{"formula": "2H-WS2", "sg": "P63/mmc", "case": "N on S's site next to a vacancy of S, 2H polytype, at the measured lattice, charge -1, C1 symmetry", "xc": "DFT (PBEsol)", "mean distance from N to 3 W neighbours (for the defect's N) [Å]": 2.015}